O_i defect in amorphous In-Ga-Zn oxide, cation ratio In:Ga:Zn = 3:1:2, at a site where it rests at charge 0 as a peroxide ion, with O bonded to Zn at 2.16 Å, In at 2.21 Å, In at 2.40 Å, and O bonded to In at 2.12 Å, In at 2.25 Å, Fermi level at the conduction band minimum, against ½O2 by HISS (remark: a learned potential made the glass; not checked against measurements, and a related check on crystals missed; one site in one model) -> formation energy (charge 0) 0.57 eV
Al1 Sc1 in Pm-3m, hydrogen diffusing interstitially, at the highest saddle for diffusion in three dimensions, H next to 2 Sc and 1 Al by r2SCAN (remark: rough, from a coarse k-mesh) -> relaxation volume 3.8 Å³
single Cu adatom at an A-type step on Cu(111) with Ni in every other edge site by r2SCAN+rVV10 (remark: the added element's arrangement is assumed) -> distance to the nearest Cu atom (at the step's foot) 2.37 Å, Bader charge (at the step's foot) 0.02 e, magnitude of its Hirshfeld spin moment (at the step's foot) 0.00 μB
SiMe2Cl2 adsorbed on bare α-Al2O3(0001), coverage 0.73 per nm², intact by r2SCAN+rVV10 (remark: at best metastable, as a reacted form is lower in r2SCAN+rVV10) -> net Bader charge on the adsorbate 0.00 e, vacuum level shift on adsorption -0.17 eV
Ga- and Ta-codoped o-Hf0.5Zr0.5O2 (Pca2₁), Ga at 12.5% and Ta at 12.5% of the cation sublattice, stress-free, one quasi-random Hf12Zr12Ga4Ta4O64 cell, single domain, axis 1 the long one and 3 along the polarization as counted from fluorite by r2SCAN (remark: not checked against measurements; the polar phase is strongly distorted; functionals disagree widely) -> piezoelectric constant e33 -3.16 C/m²
otherwise H-covered Si(001)-2×1 with rebonded SB steps, reaction SiH4(g) → SiH3* + H* (dissociative adsorption) at two neighbouring rebonded atoms at a step's foot (bare Ge and bare Ge), 4.73 nm² cell by transition-state theory on rev-vdW-DF2//r2SCAN+rVV10 (remark: r2SCAN+rVV10 missed its lab check on barriers) -> log10 of the rate of crossing the barrier in s⁻¹ (from the gas at 1 Torr, per free site, 600 °C) 4.7, log10 of the rate of crossing the barrier in s⁻¹ (from the gas at 1 Torr, per free site, 800 °C) 4.5, log10 of the rate of crossing the barrier in s⁻¹ (from the gas at 1 Torr, per free site, 1000 °C) 4.4, log10 of the rate constant of crossing the barrier in s⁻¹ (from the adsorbed state, 400 °C) 10.9, log10 of the rate constant of crossing the barrier in s⁻¹ (from the adsorbed state, 600 °C) 11.1, log10 of the rate constant of crossing the barrier in s⁻¹ (from the adsorbed state, 800 °C) 11.3
amorphous SiO2 surface with Si-CH3 species at an areal density of 4.1 nm⁻², reacted EtCOOH (turned into C4H9O2 (with CH3 from the slab, on Si)), coverage 0.69 per nm² by r2SCAN on r2SCAN+rVV10 geometries (remark: one small patch, and a learned potential made the glass; other products may be lower) -> shift of the vacuum level by the adsorbate (relative to the adsorbate-free surface) 0.10 eV
Cl on O's site in amorphous InGaZnO4 of low density (4.75 g/cm³), at an O site originally bonded to Zn at 1.95 Å, Zn at 2.00 Å, Zn at 2.05 Å, In at 2.06 Å by HSE06 (relaxed in HSE06) (remark: a learned potential made the glass; not checked against measurements; one site in one model; includes a lasting rearrangement of the glass) -> reaction energy of filling the O vacancy (negative if favourable) (from ½Cl2, charge 0 when empty and +1 when filled, Fermi level at the conduction band minimum) -1.76 eV, reaction energy of filling the O vacancy (negative if favourable) (from ½Cl2, charge +2 when empty and +1 when filled, Fermi level at the conduction band minimum) -2.18 eV
RP Ba3Zr2O7, stress-free, space group Cmcm, the ideal Ruddlesden-Popper cell's axes a ≤ b by LDA (remark: the same calculation in PBEsol on the r2SCAN+rVV10 structure missed its lab check; functionals give different space groups) -> optical permittivity along a 4.67, optical permittivity along b 4.67, optical permittivity along c 4.73
wurtzite GaN co-doped with Be (8.33% of cation sites) and Ge (8.33% of cation sites), stress-free, one quasi-random Ga40Be4Ge4N48 cell, single domain by r2SCAN (remark: not checked against measurements) -> elastic constant C11 365 GPa, elastic constant C12 128 GPa, elastic constant C13 92 GPa, elastic constant C33 393 GPa, elastic constant C44 100 GPa
zinc-blende AlP, tin atom occupying an aluminum lattice site, charge +1 by r2SCAN -> distance from Sn to P (the 4 nearest P) 2.50 Å, stretching force constant between Sn and P (the 4 nearest P) 7.3 eV/Å²
amorphous In-Ga-Zn oxide (In:Ga:Zn = 2:1:2), O atom (bonded to 1 In and 2 Ga at 1.88 to 2.31 Å), defect-free, quenched sample 1 by r2SCAN (remark: such values missed their lab check; a learned potential made the glass) -> quadrupole coupling C_Q of ¹⁷O 5.20 MHz, field-gradient asymmetry η 0.46
Ni1 Si1 in Pnma, randomly located carbon interstitial defects (C_i), 3.1 per 100 lattice sites, begun on the site that a learned potential chose, atoms at rest, averaged over directions by LDA + Kubo-Greenwood on PBEsol geometries (remark: not checked against measurements; the interstitials may not be on their most stable site; another site could change it twofold or more; many defects may have changed form on relaxing) -> residual resistivity 79.6 μΩ cm, residual resistivity per defect concentration 25 μΩ cm per % of sites
otherwise passivated Si(001)-(2×1):H surface, reaction SiH2Br2(g) → SiH2Br* + Br* (dissociative adsorption) at the two atoms of one dimer (bare Si and bare Si), 2.36 nm² cell by HSE06-D3(BJ)//r2SCAN+rVV10 (remark: r2SCAN+rVV10 missed its lab check on barriers) -> activation barrier (from the adsorbed state) -0.01 eV, transition-state energy (relative to the separated reactants) -0.68 eV, reverse barrier 2.13 eV, overall barrier (largest rise from any state to a later one) 0.00 eV
amorphous oxide of In and Ga in the atomic ratio 1:2, O atom (bonded to 3 Ga; 3.26 Å from the defect) at interstitial H (charge -1; as H on metal; nearest metals In at 1.9 Å, In at 1.9 Å, Ga at 2.7 Å, Ga at 2.8 Å and Ga at 3.3 Å) by r2SCAN (remark: such values missed their lab check; a learned potential made the glass; usually not the lowest form at this charge) -> quadrupole coupling C_Q of ¹⁷O 6.78 MHz, field-gradient asymmetry η 0.71
amorphous In-Zn oxide (In:Zn = 1:1), O atom (bonded to 1 In and 3 Zn; 3.77 Å from the defect) at an O vacancy (charge +2; the missing O was bonded to 3 In and 1 Zn; nearest metals In at 2.1 Å, Zn at 2.5 Å, In at 2.6 Å, In at 2.6 Å and In at 3.5 Å) by LAK on r2SCAN geometries (remark: such values missed their lab check; a learned potential made the glass; includes a lasting rearrangement of the glass) -> quadrupole coupling C_Q of ¹⁷O 5.15 MHz